Simulation summary

When BiClInP (space group R3m) is calculated with r2SCAN+D3(BJ) (remark: doubtful: it includes the strain energy of another functional's geometry), the energy of formation is -0.42 eV per atom.
We ran EAM (force field) on Al3Cu (space group Pm-3m) and found that its elastic Debye temperature is 578.1 K.